DFT results

1. PbRuS4 in Cmmm, orthorhombic: AM05 magnetic moment per atom 0.00 μ_B/atom
2. Ba2SrIrO6 in Fm-3m: PBEsol (remark: not the ground state) magnetic moment per atom 0.27 μ_B/atom
3. LiFeNO4 in P2_12_12_1, orthorhombic: r2SCAN magnetic moment per atom 0.00 μ_B/atom
4. Co6TiSiGe5 in P6mm, hexagonal: PBEsol magnetic moment per atom 0.02 μ_B/atom